With r2SCAN+rVV10, we obtain for V(110) on TeO2(101) (paratellurite structure) (remark: the interface didn't stay intact) a spacing of 0.95 Å.

With r2SCAN+rVV10, we obtain for the Nb$_2$O$_5$ (110) (B-type pentoxide type)/W (110) interface a spacing of 1.36 Å.

With r2SCAN+rVV10, we obtain for CuPd(110) on HfO2(210) (polar orthorhombic hafnia structure) a spacing of 1.77 Å.

Calculations on the SiC (11$\bar{2}$0) (4H structure)/CuZn (110) interface with r2SCAN+rVV10 yield a spacing of 1.91 Å.

Calculations on the LiGaO$_2$ (100) (β-NaFeO2 type)/Cr (110) interface with r2SCAN+rVV10 yield a spacing of 1.64 Å.

Calculations on Pd(001) on WO3(−101) (monoclinic tungsten trioxide structure) with r2SCAN+rVV10 yield a spacing of 1.71 Å.

Calculations on Pb(111) on TiO2(110) (rutile structure) with r2SCAN+rVV10 yield a spacing of 2.31 Å.

Calculations on the LiTaO$_3$ (11$\bar{2}$0) (lithium niobate type)/Ir (111) interface with r2SCAN+rVV10 yield a spacing of 1.64 Å.